Simulation summary

## polar o-ZrO$_{2}$ with 6.25% of the cations replaced by La and 1.56% of the O sites left vacant as compensation, clamped to the polar phase's (111) plane at +1% biaxial strain, in its own lowest orientation, one quasi-random Zr30La2O63 cell
r²SCAN+rVV10 results
remark: not checked against measurements
theoretical band gap (counting any defect levels): 3.85 eV

## (001)-oriented CaTiO$_{3}$/CaZrO$_{3}$ perovskite superlattice, 1 and 1 cation planes in turn, stress-free, space group P21
HSE06 on r²SCAN+rVV10 geometries results
remark: not checked against measurements
theoretical band gap: 4.28 eV

## antipolar Pbca phase of Hf$_{0.5}$Zr$_{0.5}$O$_{2}$ with Zn substituted on 3.12% of the cation sites and 1.56% of the O sites vacant for charge compensation, clamped to the polar phase's (001) plane at +2% biaxial strain, in its own lowest orientation, one quasi-random Zr16Hf15ZnO63 cell
r²SCAN+rVV10 results
remark: not checked against measurements
theoretical band gap (counting any defect levels): 4.14 eV

## GaN with dual cation substitution by Mg (12.5%) and Mo (4.17%) in the layered-hexagonal (h-BN-type) phase, layers held planar, stress-free, one quasi-random Ga40Mg6Mo2N48 cell
HSE06 on r²SCAN+rVV10 geometries results
remark: this method missed its lab check
theoretical band gap (counting any defect levels): 1.76 eV

## α-PbO$_{2}$ form of TiO$_{2}$ co-doped on the Ti sublattice with 1 Y and 1 Sb per 16 formula units, lowest arrangement found, stress-free, space group P1
HSE06 on r²SCAN+rVV10 geometries results
remark: not checked against measurements; the α-PbO2-type cell's phonons weren't tested
theoretical band gap: 4.08 eV

## antipolar Pbca phase of HfO$_{2}$ with La substituted on 6.25% of the cation sites and 1.56% of the O sites vacant for charge compensation, clamped to the polar phase's (001) plane at +1% biaxial strain, in its own lowest orientation, one quasi-random Hf30La2O63 cell
LDA results
remark: not checked against measurements
theoretical band gap (counting any defect levels): 3.61 eV

## Al$_{0.75}$Sc$_{0.25}$N with dual cation substitution by Mg (2.08%) and Hf (2.08%) in the layered-hexagonal (h-BN-type) phase, layers held planar, stress-free, one quasi-random Al34Sc12HfMgN48 cell
LDA results
remark: the same calculation in HSE06 missed its lab check
theoretical band gap (counting any defect levels): 1.76 eV

## layered hexagonal (held flat) AlN with Be on 18.8% of the cation sites and compensating vacancies on 6.25% of the N sites, stress-free, one quasi-random Al39Be9N45 cell
GGA-PBEsol results
remark: the same calculation in HSE06 missed its lab check
theoretical band gap (counting any defect levels): 1.45 eV